{"compound": "β-N4Si3", "system": "vacancy–Si defect pair (Vac_{N}–Si_{N}), charge -2, on the N site with 3 Si at 1.73 to 1.74 Å", "method": "r2SCAN meta-GGA", "net Bader charge of one nitrogen atom located 2.8 Å from the centre of the defect [e]": -2.31, "net Bader charge of one nitrogen atom located 2.9 Å from the centre of the defect [e]": -2.34, "net Bader charge of one silicon atom located 3.0 Å from the centre of the defect [e]": 2.06, "average partial charge from Bader analysis of 3 nitrogen atoms 3.3 Å away from the defect center [e]": -2.31, "net Bader charge of one nitrogen atom located 3.6 Å from the centre of the defect [e]": -2.32, "net Bader charge of one nitrogen atom located 3.7 Å from the centre of the defect [e]": -2.31}